DFT results

Sc$_{20}$Al$_{80}$ with an amorphous structure, liquid-quenched
functional: PBEsol
remark: a learned potential made the glass
shortest Sc–Sc distance: 3.03 angstrom
separation of the closest Sc–Al pair: 2.66 angstrom
shortest Al–Al distance: 2.52 angstrom

ScAl$_{3}$ in #221, randomly located aluminum vacancy defects (V_Al), defect-to-lattice-site ratio 5.8:100, corresponding to 8% of the aluminum positions
functional: PBEsol
shortest Sc–Sc distance: 3.94 angstrom
minimum interatomic distance r$_{min}$ for Sc-Al pairs: 2.79 angstrom
shortest Al–Al distance: 2.76 angstrom